When the O self-interstitial in monoclinic zirconia (space group P2₁/c) (charge +2, atom: O with 2 O at 1.47 to 1.49 Å and 2 Zr at 2.29 to 2.60 Å, part of the defect) is calculated with DFT-r2SCAN, the ground-state Bader charge of O is -0.16 e.
When one Cl2 molecule in SiO₂ (amorphous, low density) (diffusion bottleneck of a single cell, in an Si10O10 ring, centered 2.78 Å from the closest atom of the guest-free glass, closest contact d(Cl–O) = 2.86 Å) is calculated with transition-state theory on r²SCAN+rVV10 (remark: not checked against measurements; the glass is a bond-switching model; may hold only below about 10^3 Pa; uncertain by an order of magnitude or more; a real film may be far more permeable), the base-10 logarithm of the gas permeability of that cell in mol/(m·s·Pa) at 25 °C in the dilute limit is -14.5.
We ran r²SCAN ΔSCF on r²SCAN+rVV10 geometries on a C atom (in a molecule with no bond to the surface; bonded to O and 2 C; one of 2 alike) of intact adsorbed acetylacetone (enol) on hydroxyl-terminated α-Al₂O₃(0001) at a bridging OH coverage of 15.3 nm⁻² (adsorbed at a surface density of 0.73 × 10¹⁴ per cm²) (remark: less sure, as electrons probably drifted into a level that the hole pulls down) and found that its binding energy Eb of the carbon 1s level with respect to the vacuum level of the surface without adsorbates (calibrated to one measured line) is 291.96 eV.
We ran rev-vdW-DF2//r²SCAN+rVV10 on the reaction O-H* + Ti(NMe2)4 → O-Ti(NMe2)3* + HNMe2 (Ti(NMe2)4 = tetrakis(dimethylamido)titanium) at a full inhibitor layer of (dimethylamino)trimethylsilane (bound by SiMe3(NMe2) + H* → SiC3H9* + C2H7N; 3.4 per nm²), less one molecule per cell, on amorphous TiO2 with 4.1 OH per nm² (1.46 nm² cell) (remark: not checked against measurements; one patch of a glass that a learned potential made) and found that its ΔETS (vs. separated reactants) is -0.78 eV, its reaction energy from the separated reactants to the adsorbed products is -1.36 eV and its E(separated products) − E(separated reactants) is -1.27 eV.